{"compound": "hydroxylated w-ZnO(0001) with a bridging OH coverage of 5.6 nm⁻²", "system": "surface Zn atom (bonded to 4 O; 1.3 Å below the adsorbate-free surface's top heavy atom; one of 2 alike) beside the adsorbed product of the step O-H* + InCp → O-In* + CpH, 0.92 nm⁻² coverage", "method": "HSE06 ΔSCF on r2SCAN+rVV10 geometries", "remark": "its lab check passed, but had no case like this; the slab has an unscreened polarization field; the slab's own field lowers the top's lines by roughly 0.2 eV against the substrate's; the product may have lower forms", "zinc 2p3/2 core-electron binding energy shift (ΔCEBE) from the same level in the substrate [eV]": 0.40}